r2SCAN on HSE06 geometries run on quartz (SiO2) (P3221), Sc_Si defect, charge +1, spin 1, about C1 symmetry, nucleus: O with 2 Si at 1.62 Å, 5.2 Å from the atom with the most spin (remark: a lower, rearranged state exists; in a test radical the isotropic part was over 25% off the all-electron value) finished: isotropic ¹⁷O hyperfine coupling a = -4.92 MHz, axial ¹⁷O hyperfine coupling b (A∥ = a + 2b) = -10.4 MHz